Simulation summary

Mn2FeAl3 (P4/mmm, no. 123), (110) surface plane, 6.0 Å film by PBEsol => calculated band gap 0.00 eV